transition-state theory with Eckart tunneling on r²SCAN-D4//ωB97X-D3(BJ) gives the gas-phase reaction MoCl5 + cyclo[OSiH2OSiH2OSiH2OSiH2] → Mo(OSiH2OSiH2OSiH2OSiH2Cl)Cl4 (second reactant: a molecular model of a siloxane ring of four Si; surface modeled: silica) (remark: not checked against measurements) a common logarithm of the high-pressure limiting rate coefficient in cm³ molecule⁻¹ s⁻¹ at 100 °C of -24.2, a common logarithm of the high-pressure limiting rate coefficient in cm³ molecule⁻¹ s⁻¹ at 200 °C of -22.6, a common logarithm of the high-pressure limiting rate coefficient in cm³ molecule⁻¹ s⁻¹ at 300 °C of -21.5 and a common logarithm of the high-pressure limiting rate coefficient in cm³ molecule⁻¹ s⁻¹ at 400 °C of -20.6.

transition-state theory with Eckart tunneling on PBE0-D3(BJ)//ωB97X-D3(BJ) predicts that the gas-phase reaction Ru(tmm)(CO)2 + Si(OOH)(OSiH3)3 → RuH(OOSi(OSiH3)3)(tmm)(CO)2 (second reactant: a molecular model of a hydroperoxide; surface modeled: silica; tmm: trimethylenemethane) (remark: not checked against measurements; the pair has a much lower bound form, so the molecule may stay on the site instead) has a common logarithm of the high-pressure limiting rate coefficient in cm³ molecule⁻¹ s⁻¹ at 100 °C of -23.8, a common logarithm of the high-pressure limiting rate coefficient in cm³ molecule⁻¹ s⁻¹ at 200 °C of -22.4, a common logarithm of the high-pressure limiting rate coefficient in cm³ molecule⁻¹ s⁻¹ at 300 °C of -21.5 and a common logarithm of the high-pressure limiting rate coefficient in cm³ molecule⁻¹ s⁻¹ at 400 °C of -20.8.

transition-state theory with Eckart tunneling on PBE0-D3(BJ)//ωB97X-D3(BJ) gives the gas-phase reaction Al(CH3CH(CH3)O)(CH3)2 + HOSiH2OSiH2OH → Al(OSiH2OSiH2OH)(CH3CH(CH3)O)(CH3) + CH4 (second reactant: a molecular model of a pair of neighbouring silanols; surface modeled: silica) (remark: not checked against measurements; a proton relay through the neighboring OH wasn't searched, and can be far lower; overstated, as the saddle lies below the reactants) a common logarithm of the high-pressure limiting rate coefficient in cm³ molecule⁻¹ s⁻¹ at 100 °C of -9.7, a common logarithm of the high-pressure limiting rate coefficient in cm³ molecule⁻¹ s⁻¹ at 200 °C of -10.9, a common logarithm of the high-pressure limiting rate coefficient in cm³ molecule⁻¹ s⁻¹ at 300 °C of -12.1 and a common logarithm of the high-pressure limiting rate coefficient in cm³ molecule⁻¹ s⁻¹ at 400 °C of -12.9.

transition-state theory with Eckart tunneling on r²SCAN-D4//ωB97X-D3(BJ) predicts that the gas-phase ligand exchange Pt(CH3)2(cod) + AlCl3 → Pt(CH3)(cod)Cl + Al(CH3)Cl2 (cod: 1,5-cyclooctadiene) (remark: not checked against measurements; part of the path wasn't followed, so the barrier may be higher; overstated, as the saddle lies below the reactants) has a common logarithm of the high-pressure limiting rate coefficient in cm³ molecule⁻¹ s⁻¹ at 100 °C of -10.8, a common logarithm of the high-pressure limiting rate coefficient in cm³ molecule⁻¹ s⁻¹ at 200 °C of -10.5, a common logarithm of the high-pressure limiting rate coefficient in cm³ molecule⁻¹ s⁻¹ at 300 °C of -10.9 and a common logarithm of the high-pressure limiting rate coefficient in cm³ molecule⁻¹ s⁻¹ at 400 °C of -11.6.

transition-state theory with Eckart tunneling on r²SCAN-D4//ωB97X-D3(BJ) gives the gas-phase silylation Ru(CH3)Cp(CO)2 + SiH4 → Ru(SiH3)(CH3)(CO)2 + CpH (remark: not checked against measurements; part of the path wasn't followed, so the barrier may be higher) a common logarithm of the high-pressure limiting rate coefficient in cm³ molecule⁻¹ s⁻¹ at 100 °C of -33.5, a common logarithm of the high-pressure limiting rate coefficient in cm³ molecule⁻¹ s⁻¹ at 200 °C of -29.1, a common logarithm of the high-pressure limiting rate coefficient in cm³ molecule⁻¹ s⁻¹ at 300 °C of -26.2 and a common logarithm of the high-pressure limiting rate coefficient in cm³ molecule⁻¹ s⁻¹ at 400 °C of -24.1.

transition-state theory with Eckart tunneling on CCSD(T)//ωB97X-D3(BJ) predicts that the ligand redistribution MoO2I2(g) + SiH2Cl2(g) → MoH(O)2I(g) + SiHCl2I(g) (remark: not checked against measurements; its basis overbinds saddles with such heavy atoms, so the barrier is probably too low) has a common logarithm of the high-pressure limiting rate coefficient in cm³ molecule⁻¹ s⁻¹ at 100 °C of -31.1, a common logarithm of the high-pressure limiting rate coefficient in cm³ molecule⁻¹ s⁻¹ at 200 °C of -27.8, a common logarithm of the high-pressure limiting rate coefficient in cm³ molecule⁻¹ s⁻¹ at 300 °C of -25.6 and a common logarithm of the high-pressure limiting rate coefficient in cm³ molecule⁻¹ s⁻¹ at 400 °C of -24.1.

transition-state theory with Eckart tunneling on PW6B95-D3(BJ)//ωB97X-D3(BJ) gives the ligand redistribution WF6(g) + BCl3(g) → WClF5(g) + BCl2F(g) (remark: not checked against measurements) a common logarithm of the high-pressure limiting rate coefficient in cm³ molecule⁻¹ s⁻¹ at 100 °C of -24.9, a common logarithm of the high-pressure limiting rate coefficient in cm³ molecule⁻¹ s⁻¹ at 200 °C of -22.5, a common logarithm of the high-pressure limiting rate coefficient in cm³ molecule⁻¹ s⁻¹ at 300 °C of -21.0 and a common logarithm of the high-pressure limiting rate coefficient in cm³ molecule⁻¹ s⁻¹ at 400 °C of -19.9.

transition-state theory with Eckart tunneling on CCSD(T)//ωB97X-D3(BJ) predicts that the protonolysis reaction SiHCl3(g) + (CH3)2NNH2(g) → SiHCl2NHN(CH3)2(g) + HCl(g) (remark: the same calculation in ωB97M-V missed its lab check on rates) has a common logarithm of the high-pressure limiting rate coefficient in cm³ molecule⁻¹ s⁻¹ at 100 °C of -22.8, a common logarithm of the high-pressure limiting rate coefficient in cm³ molecule⁻¹ s⁻¹ at 200 °C of -21.2, a common logarithm of the high-pressure limiting rate coefficient in cm³ molecule⁻¹ s⁻¹ at 300 °C of -20.2 and a common logarithm of the high-pressure limiting rate coefficient in cm³ molecule⁻¹ s⁻¹ at 400 °C of -19.4.